DFT results

Calculations on a neutral Mg_Pt center in Mg1 Pt1 Te1 in F-43m, #216 (24-atom cell) with LAK yield a density of electronic states g(E) within roughly 0.4 eV on either side of the Fermi level of 0.268 states/eV per atom.

With HISS+SOC, we obtain for Ag2 Cu1 S8 Ti3 in R-3m, #166 a density of electronic states g(E) within roughly 0.4 eV on either side of the Fermi level of 0.243 states/eV per atom and an enthalpy of mixing ΔH_mix from the R-3m end members Ti3Cu3S8 and Ti3Ag3S8 of 14.43 meV/atom.

With HSE06, we obtain for a neutral V_Pt center (7-fold site) in Ca1 Pd1 Pt8 Sr2 in C2/m, #12 (36-atom cell) a density of electronic states g(E) within roughly 0.4 eV on either side of the Fermi level of 0.452 states/eV per atom.

With HSE06, we obtain for a neutral V_Al center in Al1 In2 Sc3 in P4/mmm, #123 (24-atom cell) a density of electronic states g(E) within roughly 0.4 eV on either side of the Fermi level of 0.608 states/eV per atom.